DFT results

Compound & System & Method & Remark & Formation energy from the elements [eV per atom] \\
\hline
Cl1 P1 Sn1 Zn1 & 2D sheet & DFT (PBEsol) & doubtful: it includes the strain energy of another functional's geometry & -0.08 \\